Computed values

clean (0001) surface of ruthenium, reaction Hf(NMe2)4 → Hf(NMe2)3* + NMe2* (Hf(NMe2)4 = tetrakis(dimethylamido)hafnium) at a full inhibitor layer of hexamethyldisilazane (bound by SiMe3(NHSiMe3) → Si2C6H18N* + ½ H2; 1.9 per nm²), 1.57 nm² cell, gas at 10 Pa | transition-state theory on r²SCAN+rVV10 (remark: not checked against measurements; an unconfirmed saddle; the inhibitors move aside, over an unknown barrier; with estimated vibrations) | log10 of the pre-exponential factor for the reaction from the adsorbed state in s⁻¹ at 250 °C 8.6 | log10(k/s⁻¹) from the adsorbed state at 250 °C -2.3
amorphous HfO₂ surface bearing 6.7 OH groups per nm², reaction Ru(tmm)(CO)3 → Ru(tmm)(CO)2* + CO (Ru(tmm)(CO)3 = tricarbonyl(trimethylenemethane)ruthenium) at a full inhibitor layer of butanethiol (bound by BuSH + OH* → C4H9S* + H2O; 3.3 per nm²), less one molecule per cell,, 1.19 nm² cell, gas at 10 Pa | transition-state theory on r²SCAN+rVV10 (remark: not checked against measurements; a higher saddle may lie on the way; a spectator ligand has slipped on or left its metal; an unconfirmed saddle; one patch of a glass that a learned potential made; with estimated vibrations) | log10 of the pre-exponential factor for the reaction from the adsorbed state in s⁻¹ at 250 °C 13.2
clean TiN(100) surface, reaction RuCp2 → C10H9Ru* + H* (by C-H scission, with the H going to the surface's N; RuCp2 = bis(cyclopentadienyl)ruthenium) at a full inhibitor layer of bis(dimethylamino)dimethylsilane (bound by SiMe2(NMe2)2 → SiC4H12N* + C2H6N*; 1.1 per nm²), less one molecule per cell,, 1.78 nm² cell, gas at 10 Pa | transition-state theory on r²SCAN+rVV10 (remark: not checked against measurements; with estimated vibrations) | log10 of the pre-exponential factor for the reaction from the adsorbed state in s⁻¹ at 250 °C 12.8 | log10(k/s⁻¹) from the adsorbed state at 250 °C 5.1
amorphous TiO₂ surface bearing 4.1 OH groups per nm², reaction [C2H3O2]* + HfCl4 → Cl* + [C2H3O2]HfCl3* at a full inhibitor layer of acetic acid (bound by AcOH + OH* → C2H3O2* + H2O; 4.1 per nm²), 1.46 nm² cell, gas at 10 Pa | transition-state theory on r²SCAN+rVV10 (remark: not checked against measurements; from a constrained structure, not a true saddle; one patch of a glass that a learned potential made; the constraint may raise the top; the top lies beyond the product, and no barrier on the way was located; with estimated vibrations) | log10 of the pre-exponential factor for the reaction from the adsorbed state in s⁻¹ at 250 °C 13.1
amorphous Al2O3 with 7.2 OH per nm², reaction MoCl5 → MoCl4* + Cl* at a full inhibitor layer of ethanethiol (bound by EtSH + OH* → C2H5S* + H2O; 4.5 per nm²), 1.11 nm² cell, gas at 10 Pa | transition-state theory on r²SCAN+rVV10 (remark: not checked against measurements; from a constrained structure, not a true saddle; one patch of a glass that a learned potential made; the slab has a lower form; with estimated vibrations) | log10 of the pre-exponential factor for the reaction from the adsorbed state in s⁻¹ at 400 °C 13.2 | log10(k/s⁻¹) from the adsorbed state at 400 °C -3.9
amorphous SiO₂ surface bearing 4.1 OH groups per nm², reaction O-[C4H12NSi]* + Hf(NEtMe)4 → O-Hf(NEtMe)3* + [C4H12NSi]NEtMe (Hf(NEtMe)4 = tetrakis(ethylmethylamido)hafnium) at a full inhibitor layer of bis(dimethylamino)dimethylsilane (bound by SiMe2(NMe2)2 + H* → SiC4H12N* + C2H7N; 2.1 per nm²), less one molecule per cell,, 1.45 nm² cell, gas at 10 Pa | transition-state theory on r²SCAN+rVV10 (remark: not checked against measurements; one patch of a glass that a learned potential made; the reference layer relaxed to a lower form; the slab has a lower form; with estimated vibrations) | log10 of the pre-exponential factor for the reaction from the adsorbed state in s⁻¹ at 250 °C 13.3 | log10(k/s⁻¹) from the adsorbed state at 250 °C -5.5
clean (110) surface of molybdenum, reaction SiMe3(NEt2) → SiMe3* + NEt2* (SiMe3(NEt2) = (diethylamino)trimethylsilane), 1.12 nm² cell, gas at 10 Pa | transition-state theory on r²SCAN+rVV10 (remark: this method missed its lab check on sticking probabilities; with estimated vibrations) | log10 of the pre-exponential factor for the reaction from the adsorbed state in s⁻¹ at 250 °C 11.1 | log10(k/s⁻¹) from the adsorbed state at 250 °C 7.1
amorphous Ta₂O₅ surface bearing 4.7 OH groups per nm², reaction O-H* + Hf(NMe2)4 → O-Hf(NMe2)3* + HNMe2 (Hf(NMe2)4 = tetrakis(dimethylamido)hafnium) at a full inhibitor layer of butylphosphonic acid (bound by BuPO3H2 + OH* → PC4H10O3* + H2O; 4.7 per nm²), less one molecule per cell,, 1.27 nm² cell, gas at 10 Pa | transition-state theory on r²SCAN+rVV10 (remark: not checked against measurements; a lower path may exist; from a constrained structure, not a true saddle; one patch of a glass that a learned potential made; the reference layer relaxed to a lower form; the slab has a lower form; with estimated vibrations) | log10 of the pre-exponential factor for the reaction from the adsorbed state in s⁻¹ at 250 °C 10.7 | log10(k/s⁻¹) from the adsorbed state at 250 °C -34.2
clean (111) surface of copper, reaction HfCp(NMe2)3 → Hf(C5H5)(NMe2)2* + NMe2* (HfCp(NMe2)3 = (cyclopentadienyl)tris(dimethylamido)hafnium) at a full inhibitor layer of hexanethiol (bound by HexSH → C6H13S* + ½ H2; 6.1 per nm²), less one molecule per cell,, 1.48 nm² cell, gas at 10 Pa | transition-state theory on r²SCAN+rVV10 (remark: not checked against measurements; a lower path may exist; a surface atom is drawn up, over an unknown barrier; from a constrained structure, not a true saddle; the inhibitors move aside, over an unknown barrier; with estimated vibrations) | log10 of the pre-exponential factor for the reaction from the adsorbed state in s⁻¹ at 250 °C 9.8 | log10(k/s⁻¹) from the adsorbed state at 250 °C -62.0
amorphous Si₃N₄ film surface with NH₂ and NH site densities of 4.3 and 4.3 nm⁻², respectively, reaction N-H* + Hf(MeCp)2Me(OMe) → N-Hf(MeCp)2(OMe)* + CH4 (Hf(MeCp)2Me(OMe) = methoxo(methyl)bis(methylcyclopentadienyl)hafnium), 1.16 nm² cell, gas at 10 Pa | transition-state theory on r²SCAN+rVV10 (remark: this method missed its lab check on sticking probabilities; its edge-sharing tetrahedra may be unusually reactive; one patch of a glass that a learned potential made; the slab has a lower form; with estimated vibrations) | log10 of the pre-exponential factor for the reaction from the adsorbed state in s⁻¹ at 250 °C 11.1 | log10(k/s⁻¹) from the adsorbed state at 250 °C 1.8
bare Co(0001), reaction BuPO3H2 → C4H10O3P* + H* (by C-H scission; BuPO3H2 = butylphosphonic acid), 1.47 nm² cell, gas at 10 Pa | transition-state theory on r²SCAN+rVV10 (remark: this method missed its lab check on sticking probabilities; with estimated vibrations) | log10 of the pre-exponential factor for the reaction from the adsorbed state in s⁻¹ at 250 °C 13.2 | log10(k/s⁻¹) from the adsorbed state at 250 °C 2.6
Cu₂O(100) model of the Cu native oxide, with 5.6 bridging OH sites per nm², reaction Hf(NMe2)4 → Hf(NMe2)3* + NMe2* (Hf(NMe2)4 = tetrakis(dimethylamido)hafnium) at a full inhibitor layer of bis(dimethylamino)dimethylsilane (bound by SiMe2(NMe2)2 + H* → SiC4H12N* + C2H7N; 1.4 per nm²), 1.43 nm² cell, gas at 10 Pa | transition-state theory on r²SCAN+rVV10 (remark: not checked against measurements; from a constrained structure, not a true saddle; with estimated vibrations) | log10 of the pre-exponential factor for the reaction from the adsorbed state in s⁻¹ at 250 °C 9.9 | log10(k/s⁻¹) from the adsorbed state at 250 °C -11.3